DFT results

Task: estimate the RPBE//rev-vdW-DF2 result for the elementary step *IrCl3 + *BH2 → *IrCl2 + *BH2Cl on the Ir(111) surface (remark: this method puts whole depositions too far uphill; a bond is so stretched that an adsorbate may be little more than its pieces).
Answer: Δ_rE for separately adsorbed species -0.23 eV

Task: estimate the hybrid DFT (HSE06) result for an O vacancy near the interface of amorphous HfO2 on amorphous In3GaZn2O8 (2.8 Å into the amorphous In3GaZn2O8 from interface 2, at a site bonded to 3 In + 1 Zn) (remark: one site in one model; one charge is only metastable; the glass itself may hold the carrier; a lower structure may be missing; this method missed its lab check).
Answer: ε_vert(+2→+1) − E_VBM(a-In3GaZn2O8) 2.95 eV, lattice relaxation energy following the vertical +2 → +1 transition 0.65 eV, ε_vert(+1→+2) − E_VBM(a-In3GaZn2O8) 1.25 eV, lattice relaxation energy following the vertical +1 → +2 transition 1.05 eV and mass-weighted atomic displacement on charge capture or emission, ΔQ (+2/+1) 5.0 amu^½ Å

Q: What does RPBE + transition-state theory with r²SCAN vibrations give for RuSi (Pm-3m) (stoichiometric crystal) (remark: the same calculation in r2SCAN missed its lab check on diffusion in compounds; a lower path may exist)?
A: The -d ln D/d(1/k_BT) at 300 °C, D being the net-transport (not tracer) diffusivity of Si is 2.43 eV, the base-10 logarithm of the net-transport diffusion coefficient of silicon, as distinct from its tracer value, in cm²/s at 100 °C is -33.3, the base-10 logarithm of the net-transport diffusion coefficient of silicon, as distinct from its tracer value, in cm²/s at 300 °C is -21.8 and the base-10 logarithm of the net-transport diffusion coefficient of silicon, as distinct from its tracer value, in cm²/s at 400 °C is -18.6.

Task: estimate the r²SCAN+rVV10 result for wurtzite AlN with Er on 33.3% of the cation sites (stress-free, one quasi-random Al32Er16N48 cell, lowest unconstrained path found for polarization reversal in 48 formula units) (remark: 4f levels left out).
Answer: transition-state volume per cation 25.29 Å3, c/a ratio in the transition-state geometry 1.588 and theoretical band gap (at the transition state) 3.08 eV

Q: What does transition-state theory on optB88-vdW//r²SCAN+rVV10 give for MoO2Cl2 adsorbed on a full inhibitor layer of methanethiol (bound by MeSH + OH* → CH3S* + H2O; 4.5 per nm²), less one molecule per cell, on amorphous Al2O3 with 7.2 OH per nm² (1.11 nm² cell, gas at 10 Pa) (remark: not checked against measurements; one patch of a glass that a learned potential made; the slab has a lower form; with estimated vibrations)?
A: The log₁₀ of the equilibrium fractional surface coverage of the undissociated molecule at 400 °C, reactions excluded is -4.7.

Q: What does HSE06 on r²SCAN geometries give for an O atom (bonded to 4 Ga; 3.47 Å from the defect) at an O vacancy holding two H (charge +2; as one H on metal and a hydroxyl; the missing O was bonded to 3 Ga; nearest metals Ga at 1.8 Å, Ga at 2.4 Å, Ga at 2.8 Å, Ga at 2.9 Å and Ga at 3.1 Å) in amorphous oxide with a metal composition of In:Ga:Zn = 1:4:1 (remark: such values missed their lab check; a learned potential made the glass)?
A: The ¹⁷O NMR quadrupolar coupling parameter C_Q is 3.30 MHz.

Task: estimate the r²SCAN+rVV10 result for one H2 molecule in amorphous SiO2 (low density) (at one cell's lowest site, centred 3.05 Å from the nearest atom of the undisturbed glass, closest contact H to O 2.75 Å) (remark: not checked against measurements; the glass is a bond-switching model).
Answer: solution energy (relative to the free gas, negative if bound) -0.12 eV and ZPE correction to E_sol 0.05 eV

Q: What does r²SCAN+rVV10 give for Sc-doped layered hexagonal GaN (16.7% of cation sites, layers held flat) (clamped to the wurtzite phase's (0001) plane at -2% biaxial strain, one quasi-random Ga40Sc8N48 cell) (remark: not checked against measurements)?
A: The energy relative to the wurtzite film is 566.8 meV per formula unit.

Q: What does PW6B95-D3(BJ)//ωB97X-D3(BJ) give for the ligand-exchange pathway from SiBr4 + AlH3 to SiHBr3 + AlH2Br in the gas phase (remark: not checked against measurements)?
A: The enthalpy of the singlet transition state for step 2 of 2 relative to the separated reactants at 298 K is -8.7 kJ mol⁻¹.

Q: What does rev-vdW-DF2 give for W(NtBu)2(NMe2)2 adsorbed on bare cubic TaN(100), distorted (coverage 0.65 per nm², intact) (remark: the thin slab distorts; the surface is metastable, as it has a lower form; at best metastable, as a reacted form is lower in r2SCAN+rVV10; a bond of the surface opens)?
A: The shortest adsorbate–surface W–N distance is 1.95 Å.

Q: What does DFT (r2SCAN) give for interstitial H in HfZrO4 (Pc) (polar orthorhombic phase, Hf and Zr in alternate (001) planes, charge -1) (remark: such values missed their lab check)?
A: The initial-state O 1s BE shift vs. pristine bulk (one atom, 2.6 Å from defect center) is -0.11 eV, the initial-state O 1s BE shift vs. pristine bulk (one atom, 2.9 Å from defect center) is 0.00 eV, the initial-state O 1s BE shift vs. pristine bulk (one atom, 3.6 Å from defect center) is -0.13 eV, the initial-state O 1s BE shift vs. pristine bulk (one atom, 3.7 Å from defect center) is -0.25 eV, the initial-state O 1s BE shift vs. pristine bulk (one atom, 3.8 Å from defect center) is -0.22 eV and the initial-state O 1s BE shift vs. pristine bulk (one atom, 4.0 Å from defect center) is -0.25 eV.

Task: estimate the harmonic transition-state theory on rev-vdW-DF2 result for SiI3CH3(a) → SiI2CH3(a) + I(a) on the Si-terminated (110) face of Mo3Si (remark: this method missed its lab check on barriers).
Answer: 200 °C forward rate constant, log10(k/s⁻¹) 10.3, 300 °C forward rate constant, log10(k/s⁻¹) 10.7, 400 °C forward rate constant, log10(k/s⁻¹) 10.9, log10(k_rev/s⁻¹) at 300 °C, per site at unit coverages 5.3 and log10 of the reactive uptake coefficient per gas-surface collision at T = 300 °C 0.0

Task: estimate the ωB97M-V/SMD//B3LYP-D4 with no outer waters result for the solute C2H2O4 in liquid H2O (singlet, protonated at carboxyl O ×2; ligand, in any protonation state: oxalate).
Answer: net atomic charge of the most negative donor atom from IAO population analysis -0.55 e and most positive IAO partial charge among the hydrogen atoms 0.444 e

Task: estimate the hybrid DFT (HSE06) result for a Ge dangling bond (Ge_3≡Ge•) with added H near the Al2O3/Ge(001) interface (0.5 Å into the Ge from interface 2, the lower (001) face of Ge against Al2O3) (remark: one site in one model; a lower structure may be missing; not checked against measurements).
Answer: binding energy E_b referenced to an isolated H atom, positive for a bound state, with the defect charge unchanged at 0 2.98 eV, E_b vs. free H atom (E_F = E_V of Ge, positive if bound) 2.98 eV, H binding energy with respect to the isolated atom, Fermi energy at the centre of the Ge band gap (positive if binding is favourable) 2.72 eV and energy required to remove H as a free atom with E_F at the bottom of the Ge conduction band 2.39 eV

Q: What does transition-state theory on ωB97M(2)//PBE0-D3(BJ) give for the gas-phase reaction Ti(NMe2)3(OMe) → TiH(NMe2)3 + HCHO (remark: not checked against measurements; the saddle lies below the separated products)?
A: The log10 k∞ (s⁻¹) at 200 °C is -15.0, the log10 k∞ (s⁻¹) at 300 °C is -10.2 and the log10 k∞ (s⁻¹) at 400 °C is -6.8.

Task: estimate the optB88-vdW//rev-vdW-DF2 result for the (112) facet of tetragonal MoSi2, Si-terminated, with adsorbed CH (1.24 nm² cell) (remark: not checked against measurements).
Answer: mean formation energy per adsorbate at 0.8 per nm², against CH4(g) and H2(g) 0.78 eV, mean formation energy per adsorbate at 3.2 per nm², against CH4(g) and H2(g) 0.91 eV and mean formation energy per adsorbate at 9.7 per nm², against CH4(g) and H2(g) 1.29 eV